Computed values

Compound & System & Functional & Remark & Result \\
\hline
amorphous InGaZnO$_{4}$ quenched at 270 K/ps & Ga atom (bonded to 5 O at 1.82 to 2.12 Å), sample 3, generated by quenching, no defect introduced & r²SCAN with semicore states & such values missed their lab check; a learned potential made the glass; the sign means little, as η is near 1 & quadrupole interaction constant C_Q of the ⁷¹Ga nucleus 25.5 MHz \\
hydroxylated α-cristobalite SiO$_{2}$(101) with 4.9 single silanols per nm² & reaction O-SiMe3* + AlMe3 → O-AlMe2* + SiMe4 (inhibitor's displacement; following O-H* + SiMe3(NMe2) → O-SiMe3* + HNMe2; the grafted Si is bonded to one O of the surface), 1.63 nm² supercell & r²SCAN+rVV10 & not checked against measurements & surface reaction barrier from the adsorbed reactant, E$_{act}$ 2.16 eV; apparent activation energy (TS relative to the separated reactants) 0.97 eV; barrier for the back reaction of the adsorbed products 2.34 eV \\
a-HfO$_{2}$ (6.7 OH/nm²) & reaction O-H* + Hf(MeCp)2Me(OMe) → O-Hf(MeCp)2(OMe)* + CH4 (Hf(MeCp)2Me(OMe) = methoxo(methyl)bis(methylcyclopentadienyl)hafnium) at a full inhibitor layer of (dimethylamino)trimethylsilane (bound by SiMe3(NMe2) + H* → SiC3H9* + C2H7N; 2.5 per nm²), less one molecule per cell,, 1.19 nm² supercell, gas pressure 10 Pa & transition-state theory on optB88-vdW//r²SCAN+rVV10 & not checked against measurements; a spectator ligand has slipped on or left its metal; one patch of a glass that a learned potential made; the separated products may be too high; with estimated vibrations & base-10 logarithm of the product desorption rate constant in s⁻¹ at 250 °C 12.9 \\